[r²SCAN+rVV10] strontium lanthanum telluride SrLa3Te4 in Cmmm, No. 65, (110) facet, top layer 2 Te, then 2 La: work function = 4.99 eV
[r2SCAN meta-GGA] Mg-Ni-Pt compound Mg4NiPt3 in I4/mmm, No. 139, (100) facet, top layer Mg4NiPt3, then Mg4NiPt3: work function = 4.35 eV
[r2SCAN meta-GGA] Sc5TaC4 in C2/m, (100) surface, ending in Sc2C over ScTaC2: work function = 3.15 eV
[r2SCAN meta-GGA] Hf-Zr-Au-Ga compound HfZrAu2Ga2 in P-6m2, No. 187, (0001) facet, top layer Au, then Ga: work function = 4.88 eV
[r2SCAN meta-GGA] CaLa2C in P-3m1, (10-11) surface, ending in La over C: work function = 2.35 eV
[r2SCAN meta-GGA] nickel platinum silicide Ni3PtSi4 in Pm, No. 6, (011) facet, top layer Si, then Si and NiPt: work function = 4.81 eV
[r2SCAN meta-GGA] YCu4In in F-43m, (111) surface, ending in 3 Cu over In: work function = 4.23 eV
[r2SCAN meta-GGA] Sc-Ag-Al compound Sc4AgAl3 in Pmmm, No. 47, (001) facet, top layer ScAl, then ScAl and ScAl: work function = 3.76 eV